Calculated properties

crystal & symmetry & system & method & remark & result \\
\hline
GaIn2P2Sb & No. 8 & - & HSE06 & - & calculated direct band gap 0.591 eV \\
Sn3GeS2Se6 & No. 156 & - & r2SCAN+D3(BJ) & - & lowest zone-center optical phonon frequency (negative if imaginary) 15.76 cm^-1 \\
InAg2 & No. 63 & - & r2SCAN & doubtful: the k-mesh, or the interpolation on it, may be too coarse; without LO-TO splitting & top zone-centre optical mode 160 cm^-1 \\
CoVSi & No. 216 & - & MS2 & doubtful & hole eff. mass (directional harmonic avg.) 1.409 mₑ \\
aluminum niobate & No. 216 & at 4 GPa & HSE06 & - & calculated direct band gap 6.638 eV \\
HgCd3S2Te2 & No. 160 & - & PBEsol+D3(BJ) & - & E_form -0.35 eV atom⁻¹ \\
Au2MgSc & No. 123 & - & MS-B86bl & - & DOS near EF (about ±0.2 eV) 0.478 states/eV per atom \\
CaNi2As2 & P-3m1 & - & PBEsol & - & atomic volume 17.5 Å^3/atom \\
Ru3Nb2Y & No. 123 & - & LDA (VWN) & - & DOS near EF (about ±0.4 eV) 0.844 states/eV per atom \\
Lu4Se3O4 & No. 38 & - & r2SCAN+D3(BJ)-ATM & - & hole eff. mass (directional harmonic avg.) 0.164 mₑ \\
Mg3CdO4 & Pmmm & +0.75% uniaxial strain along [100] & r2SCAN+D3(BJ) & - & energy relative to the unstrained structure 0.480 meV/atom; stress along the uniaxial loading direction (positive for tension) 1.984 GPa \\
PdKCsCl4 & No. 47 & -3% biaxial strain in the (001) plane & r2SCAN & - & atomic volume 32.0 Å^3/atom \\
CsScS2 & P63/mmc & - & r2SCAN & - & lowest zone-center optical phonon frequency (negative if imaginary) 48.78 cm^-1; direction-averaged lattice contribution to the thermal conductivity at 300 K 4.215 W/m·K; κ_lat ⊥ c at 300 K 4.821 W/m·K; lattice thermal conductivity parallel to c (300 K) 3.002 W/m·K; average κL at 300 K (isotopically pure) 4.224 W/m·K \\
V4CN & No. 12 & - & PBEsol & - & E_form -0.81 eV atom⁻¹ \\
AuSr2 & No. 225 & - & LDA & - & atomic volume 34.1 Å^3/atom \\
SnCa3Se4 & No. 123 & at 1 GPa & HISS & - & calculated direct band gap 0.726 eV \\
InSn3O & No. 221 & +2% biaxial strain in the (001) plane & PBEsol & - & DOS near EF (about ±0.2 eV) 0.397 states/eV per atom; energy relative to the unstrained structure 6.322 meV/atom; average in-plane normal stress (+ tensile, − compressive) 2.170 GPa \\
NbTa2CN2 & No. 6 & - & r2SCAN & - & DOS near EF (about ±0.4 eV) 0.231 states/eV per atom \\
HgCd2Mg2Te5 & No. 160 & -2.4% biaxial strain in the (0001) plane & HSE06 & - & calculated direct band gap 1.348 eV; energy relative to the unstrained structure 9.246 meV/atom; average in-plane normal stress (+ tensile, − compressive) -1.807 GPa \\
NaAg3ZrS4 & P-43m & - & r2SCAN & without LO-TO splitting & top zone-centre optical mode 364 cm^-1 \\
PtCoCa8 & No. 225 & - & LDA & - & E_form -0.16 eV atom⁻¹ \\
SbScO3 & No. 160 & - & CHGNet 0.3.0 (machine-learned potential) & - & Hill shear modulus 9.41 GPa; Hill Young's modulus EH 26.09 GPa; maximum phonon frequency at Γ (simulation cell) 571.9 cm^-1; ν_VRH 0.386; longitudinal wave speed cL in a polycrystal 3.324 km/s; vt (polycrystal) 1.433 km/s \\
TiPdPtIn & F-43m & - & BEEF-vdW & - & E_form -0.60 eV atom⁻¹ \\
YSeO3F & No. 11 & +0.75% uniaxial strain along [100] & r2SCAN & - & calculated direct band gap 4.561 eV \\